Computed values

| Crystal | Space group | System | Method | Remark | Result |
|---|---|---|---|---|---|
| the gas-phase dissociative electron attachment e⁻ + Mo(SiMe3)F5 → Mo(SiMe3)F4⁻ + F | - | - | ωB97M-V//ωB97X-D3(BJ) | not checked against measurements; the neutral has a lower form | minimum energy thermochemically required for the reaction at 0 K 0.68 eV |
| CaF2 | Fm-3m | O on F's site, in its lowest form at each charge | DFT-r2SCAN | not checked against measurements | defect relaxation volume for q = 0 2.2 Å^3 |
| fluorinated MgO(111), with 13.1 bridging F per nm² | - | recoil ejection of F from the surface, kick along the outward normal to the F atom, which has 3 F-Mg bonds to the surface and is outermost, 0.91 nm² cell at 0 K | DFT-r2SCAN | - | mean length of its F-Mg bonds to the surface (before the kick) 1.96 Å; QTAIM charge of the kicked F atom prior to the kick -0.86 e; mean Bader charge on the bonded Mg neighbors before the kick 1.68 e |
| amorphous indium gallium zinc oxide with an atomic ratio of In:Ga:Zn = 2:1:2 | - | O atom (bonded to 2 In and 2 Zn; 2.86 Å from the defect) at an O vacancy holding one H (charge +1; as H on metal; the missing O was bonded to 3 In and 1 Ga; nearest metals Ga at 1.9 Å, In at 2.2 Å, In at 2.4 Å, In at 2.5 Å and Ga at 3.4 Å) | DFT-r2SCAN | such values missed their lab check; a learned potential made the glass | ¹⁷O quadrupolar coupling constant C_Q 2.66 MHz; asymmetry parameter η of the electric field gradient tensor 0.63 |
| aqueous cleavage of the In-O bond of In(OH)2(H2O)-OSi(OH)3 (a cluster model of a silicate of In) by water | - | 3 further explicit waters, in pure water, hydrolysis | r2SCAN-D4/SMD//B3LYP-D4 | this method missed its lab check; the metal has fewer neighbors than in many solids, so may react far more easily than its film; the metal may hold too few waters; ωB97M-V's barriers on metals are below measured ones; forms with a further bridge, which can be much lower, were left out | Gibbs free energy barrier at 25 °C (largest rise from the reactants or any preceding minimum) 25.3 kJ/mol; common logarithm of the transition-state theory (TST) rate per bond per second in pure water at 25 °C 8.4 |
| amorphous SiCN:H dielectric whose H atomic fraction is 39% (represented by Si36N22C28H54) | - | one Ar atom, at one cell's bottleneck, in a ring of 12 Si, 5 C and 7 N atoms, centred 1.4 Å from the nearest atom of the undisturbed glass, closest contact Ar to H 2.29 Å | rev-vdW-DF2 on r2SCAN+rVV10 geometries | not checked against measurements; the glass is a bond-switching model | permeation activation energy E_P (maximum along the most favorable pathway through the glass, measured from the free gas) 1.78 eV; activation energy for diffusion, from the most stable site to the top of the easiest path through the glass 2.05 eV |
| H2* → 2 H* on Cp-precovered Mo(110) (1.7 Cp/nm²) | - | 1.75 nm² cell | harmonic transition-state theory on optB88-vdW//rev-vdW-DF2 | the same calculation in rev-vdW-DF2 missed its lab check on clean surfaces' barriers | 200 °C forward rate constant, log10(k/s⁻¹) 12.9; 300 °C forward rate constant, log10(k/s⁻¹) 13.0; 400 °C forward rate constant, log10(k/s⁻¹) 13.0; base-10 logarithm of the per-site reverse rate constant in s⁻¹ at 300 °C and unit coverages 5.2; log10 of the unblocked reaction probability per gas-surface encounter at 300 °C (no blocking by the layer) 0.0 |
| the gas-phase ion-pair formation e⁻ + AsClBr2 → AsClBr⁺ + Br⁻ + e⁻ | - | - | B2GP-PLYP-D3(BJ)//ωB97X-D3(BJ) | not checked against measurements | minimum energy thermochemically required for the reaction at 0 K 7.78 eV |
| *POF3 → *PF3 + *O over Rh(111) | - | - | harmonic transition-state theory on optB88-vdW//rev-vdW-DF2 | the same calculation in rev-vdW-DF2 missed its lab check on barriers | 200 °C forward rate constant, log10(k/s⁻¹) 12.0; 300 °C forward rate constant, log10(k/s⁻¹) 12.2; 400 °C forward rate constant, log10(k/s⁻¹) 12.3; base-10 logarithm of the per-site reverse rate constant in s⁻¹ at 300 °C and unit coverages 5.1; log10 of the reaction probability per incident gas molecule at 300 °C -0.5 |
| the reaction SiFI* → SiF* + I* on Co/Si-terminated CoSi(100) | - | - | harmonic transition-state theory on optB88-vdW//rev-vdW-DF2 | the same calculation in rev-vdW-DF2 missed its lab check on barriers | 200 °C forward rate constant, log10(k/s⁻¹) 10.2; 300 °C forward rate constant, log10(k/s⁻¹) 10.6; 400 °C forward rate constant, log10(k/s⁻¹) 10.9; base-10 logarithm of the per-site reverse rate constant in s⁻¹ at 300 °C and unit coverages 12.4 |
| orthorhombic TiSi2 | Fddd, #70 | Si-site Hf (HfSi), with a the shortest axis and c the longest | RPBE + defect scattering theory | not checked against measurements | direction-averaged residual resistivity per atomic percent in the dilute limit 30.9 μΩ cm per at.% |
| Al interstitial in hydrogenated amorphous silicon carbonitride (a-SiCN:H, 39 at.% H) | - | Fermi level at mid-gap | PBEsol on r2SCAN geometries | not checked against measurements; the glass is a bond-switching model | equilibrium charge state 1 e |
| bare NiAl (110) substrate | - | Cl atom (bonded to B, and to Al of the surface; one of 2 alike) of intact adsorbed BCl3, coverage 1.08 per nm² | r2SCAN ΔSCF on r2SCAN+rVV10 geometries | not checked against measurements | Cl 2p3/2 BE shift (after adding the work function of the surface without adsorbates, reference: Cl attached to B in BCl3 vapor) -3.02 eV; Cl 2p3/2 XPS shift due to initial-state effects, relative to B-bound Cl in BCl3 vapor, after adding the work function of the surface without adsorbate -0.06 eV; Cl 2p3/2 core-level shift minus its initial-state part, both relative to Cl bonded to B in gas-phase BCl3 and with the adsorbate-free surface work function added -2.96 eV |
| amorphous indium gallium zinc oxide with an atomic ratio of In:Ga:Zn = 5:1:3 | - | In atom (neighbours O at 2.10, 2.23, 2.24, 2.30 and 2.35 Å; H at 1.85 Å; nearest metal In at 3.12 Å; 1.85 Å from the defect) at an O vacancy holding one H (charge +1; as H on metal; the missing O was bonded to 3 In and 1 Zn; nearest metals In at 2.0 Å, In at 2.4 Å, In at 2.5 Å, Zn at 2.9 Å and In at 3.4 Å) | DFT-r2SCAN | such values missed their lab check, which had only other elements; a learned potential made the glass; the structure isn't a minimum in HSE06 | ¹¹⁵In quadrupolar coupling constant C_Q -270 MHz; asymmetry parameter η of the electric field gradient tensor 0.32 |
| gaseous TiEt⁻ | - | triplet, anion of: ethyltitanium | r2SCAN-D4//ωB97X-D3(BJ) | the singlet is spin-contaminated, so the true gap is probably about twice this | triplet-to-singlet electronic energy change 0.49 eV |
| zinc-blende GaSb | F-43m | F on Sb's site, neutral, F relaxed off the site, like an interstitial beside a vacancy | DFT-r2SCAN | - | off-center displacement of F 1.30 Å |
| Mg at the (10-12)[1-210] symmetric tilt grain boundary in hcp Ru | - | 1.46 solute atoms per nm² | DFT-r2SCAN | this method missed its lab check | ΔE_seg of the lowest-energy segregation site vs. the most stable bulk Ru site (negative = favourable) -0.59 eV |
| Ruddlesden-Popper Sr3Ti2O7 with 4 Ba for Sr in 2 formula units | - | lowest arrangement found, stress-free, space group Fmm2, the ideal Ruddlesden-Popper cell's axes a ≤ b, single domain at 0 K and fixed strain | r2SCAN+rVV10 with PBEsol's Born charges and ε∞ | this method missed its lab check; functionals disagree on whether it's polar; seems to include a switch that may be irreversible; the cell is polar, so this may be a frozen ferroelectric's response | b-axis relative permittivity between −1 and +1 MV/cm 198; polarisation response to a 1 MV/cm field along b, in the less polarisable sense 7.47 μC/cm²; charged energy density for a b-axis field of 1 MV/cm with the dielectrically stiffer polarity 3.13 J/cm³; electric-field-induced polarisation under 1 MV/cm in the more polarisable sense of the b axis 27.49 μC/cm²; stored energy density at 1 MV/cm along the b axis for the softer field polarity 3.04 J/cm³ |
| a free-standing (-101) film of 8 cation layers cut from monoclinic (P21/c) ZrO2 | - | with 2 × (O replaced by 2 F) on each face per 35 Å² cell | r2SCAN+rVV10 | not checked against measurements | bond length averaged over cation layer 1 as counted from each of the two surfaces 2.073 Å; bond length averaged over cation layer 2 as counted from each of the two surfaces 2.158 Å; bond length averaged over cation layer 3 as counted from each of the two surfaces 2.142 Å; bond length averaged over cation layer 4 as counted from each of the two surfaces 2.144 Å |
| adlayer of acac on Sc/Si-terminated ScSi(010) (axes c < a < b) | - | 1.6 nm² cell, acac: acetylacetonate | rev-vdW-DF2 | the program warned about an electronic state; may be far too high, as forms that rebuild the surface were set aside | eΦ at an adsorbate coverage of 4.4 per nm² 2.74 eV; q_Bader per adsorbate (average, 4.4 nm⁻²) -0.86 e |
| gaseous IrBr3 | - | name: iridium tribromide | ωB97X-D3(BJ) | - | ZPE correction 0.066 eV |
| amorphous In-Zn oxide (In:Zn = 1:5) | - | Zn atom (bonded to 4 O at 1.93 to 2.04 Å), defect-free, quenched sample 2 | DFT-r2SCAN | such values missed their lab check; a learned potential made the glass | QCC C_Q for Zn-67 -15.6 MHz; asymmetry parameter η of the electric field gradient tensor 0.41 |
| MFM capacitor at 0 V (ferroelectric: Pca21 ZrO2 (111), both electrodes: V-terminated VN (111)) | - | 6 cation planes thick, rock-salt VN strained to fit the film, abrupt single-domain model, polarization counted from cubic fluorite | PBEsol with a finer k-mesh on r2SCAN+rVV10 geometries | the same calculation in HSE06 missed its lab check; the electrode is strained by up to 6.5%; an electrode reconstructed; the film became distorted at an interface | Schottky barrier for electrons Φ_Bn (P away from the contact) 0.59 eV; φ_Bn at the interface where P points from the film into the electrode 0.85 eV; hole injection barrier at the electrode from which the polarization points away 3.22 eV; p-type SBH (polarization into the interface) 2.95 eV |
| gas-phase oxidative addition Rh(Me-amd)(CO) + Si2H6 → Rh(Me-amd)(SiH3)2(CO) | - | Me-amd: N,N'-dimethylacetamidinate | ωB97X-D3(BJ) | the bond is only partly broken in the product | S(products) − S(reactants) at 298 K and 1 bar -179.7 J/(mol K); ΣZPE(products) − ΣZPE(reactants) 8.7 kJ/mol |